{"formula": "monoclinic HfO₂", "case": "silicon–silicon complex (Si_Hf–Si_Hf), q = +1, S = 1/2, approximately C1 symmetry", "xc": "PBEsol on HSE06 geometries", "spin population summed over all Hf atoms [electrons]": -0.01, "spin population summed over all O atoms [electrons]": 1.01, "spin population summed over all Si atoms [electrons]": 0.00}